First-principles data

Compound  Functional  Shortest adsorbate-to-substrate C–Rh bond distance [angstrom]  Shortest adsorbate-to-substrate O–Rh bond distance [angstrom]  Maximum C-C bond length within the adsorbate [angstrom]  d_C–O of the adsorbed species [angstrom]
CHCHC(O)CHCC adsorbed on Rh(211)  rev-vdW-DF2  1.94  2.12  1.47  1.30